hexagonal Ir2Ti2SiGe (P-6m2); PBEsol; energy of formation -0.84 eV/atom
orthorhombic Au6La5Sr (Cmmm); MACE-MPA-0 (machine-learned potential); energy of formation -0.78 eV/atom
tetragonal IrRu2Hf3 (P4/mmm); r2SCAN; energy of formation -0.89 eV/atom
Ba3LaY3O9 (R3); SevenNet-l3i5 (machine-learned potential); energy of formation -3.13 eV/atom
tetragonal GaPtV (I4mm); r2SCAN+SOC; energy of formation -0.47 eV/atom
Ti2TaMn (P4/mmm); TM (remark: doubtful: it includes the strain energy of another functional's geometry); energy of formation -0.10 eV/atom
monoclinic ordered SrS0.25Se0.75 (P2/c); HSE06; energy of formation -2.28 eV/atom
orthorhombic GaInAg2Mg4S8 (Amm2); vdW-DF3-opt1 (remark: doubtful: it includes the strain energy of another functional's geometry); energy of formation -1.06 eV/atom